Calculated properties

formula, space group, theory, theoretical band gap [eV]
Pt3STe5, R3, rVV10, 0.00